DFT results

Ga7P2As3Sb2 in #8 by r²SCAN+rVV10 → hole eff. mass (directional harmonic avg.) 0.222 mₑ, median optical transition energy 4.084 eV
Rb2SiH6 in #225, -3% biaxial strain in the (111) plane, other dimensions held by DFT (PBEsol) (remark: doubtful: two programs disagree under PBEsol) → hole eff. mass (directional harmonic avg.) 1.129 mₑ
NaLa2TlSe3S in #1 by DFT (r2SCAN) → hole eff. mass (directional harmonic avg.) 0.383 mₑ, energy difference ΔE with respect to the Pm ordered configuration 4.050 meV/atom
Sr2Ca2Sb2Se in #139 by WC → hole eff. mass (directional harmonic avg.) 0.284 mₑ
C2H8N2 in #14, at 4 GPa by r²SCAN+D3(BJ) (remark: doubtful) → hole eff. mass (directional harmonic avg.) 1.015 mₑ
BeCdGeO4 in #82 by DFT (r2SCAN) → hole eff. mass (directional harmonic avg.) 1.886 mₑ, G_Hill 47.92 GPa, aggregate Young's modulus Y (VRH) 125.2 GPa, elastic modulus C11 197.8 GPa, elastic modulus C12 98.80 GPa
AlSiO3 in P-31m, +0.5% biaxial strain in the (0001) plane by r²SCAN-L → hole eff. mass (directional harmonic avg.) 0.915 mₑ, total energy per atom referenced to zero strain 0.489 meV/atom, average of the two in-plane principal stresses (tension taken as positive) 2.141 GPa
ordered MoS0.25Se0.75Te in #8 by DFT-LDA → hole eff. mass (directional harmonic avg.) 1.432 mₑ
RaAgSH in #129 by DFT (PBEsol) → hole eff. mass (directional harmonic avg.) 0.733 mₑ, G_Hill 23.31 GPa, aggregate Young's modulus Y (VRH) 60.29 GPa, elastic modulus C11 90.49 GPa, elastic modulus C12 26.61 GPa
LuInCl6 in #12 by rev-vdW-DF2 (remark: doubtful) → hole eff. mass (directional harmonic avg.) 1.481 mₑ
C10H10O4Se2 in #2 by rVV10 → hole eff. mass (directional harmonic avg.) 1.368 mₑ
Ba2SiO4 in #11, -1.2% biaxial strain in the (100) plane by DFT-LDA (remark: doubtful) → hole eff. mass (directional harmonic avg.) 4.548 mₑ